Computed values

1. amorphous GeSbTe (atomic ratio Ge:Sb:Te = 25:15:60): r2SCAN (remark: a learned potential made the glass) zero-frequency dielectric constant 34.499
2. amorphous Hf–Zn–O (24 at.% Hf, 14.1 at.% Zn and 62 at.% O): r2SCAN (remark: a learned potential made the glass) zero-frequency dielectric constant 17.408